Q: What does PBEsol give for ordered In$_{0.5}$Al$_{1.5}$O$_3$ [Cm, No. 8] (biaxially strained by +1.6% in the (001) plane, cell otherwise fixed)?
A: The theoretical band gap is 3.0 eV.

Task: estimate the PBEsol result for cubic SrSnO$_3$.
Answer: formation energy -2.3 eV per atom

Task: estimate the rev-vdW-DF2 result for Bi$_2$CoAlO$_6$ [Pmm2, No. 25] (remark: not the ground state).
Answer: largest spin moment on one atom 2.819 μB

Q: What does PBEsol give for CoAg2Al3 [P3m1] (spins ferromagnetic)?
A: The magnetic moment is 0.2 μB per atom.